Simulation summary

1. Bi<sub>2</sub>LaO<sub>4</sub>I [P4/mmm], neutral xenon interstitial, 32-atom supercell, referenced to the pure elements: PBEsol formation energy 6.21 eV
2. L12 Cu<sub>3</sub>Au, iron substitutional on copper, substituted fraction x = 1/24: HISS density of states within about 0.4 eV of the Fermi level 0.231 states/eV per atom, spin polarisation near the Fermi level -3.65 %, net spin moment of the cell 3.723 μB, largest spin moment on one atom 3.682 μB